DFT results

| crystal | symmetry | system | functional | remark | result |
|---|---|---|---|---|---|
| Cr₂O₅ | Pmmn | freestanding sheet, 2 layers | revPBE | doubtful | electron affinity χ 5.68 eV |
| HfW₂VO₈ | Pmm2 | - | PBEsol | doubtful | N(E) within ~0.4 eV of EF 0.535 states/eV per atom |
| Ta₂MoSi₆ | C222 | - | PET-MAD-S 1.6 (machine-learned potential) | - | heat of formation -0.43 eV/atom |
| TiVSi₄ | Amm2 | (010) slab, 7.0 Å film | PBE | - | mean nearest-neighbor separation 2.454 Å; slab thickness between the outermost nuclei 5.657 Å; minimum distance between any two atoms 2.376 Å |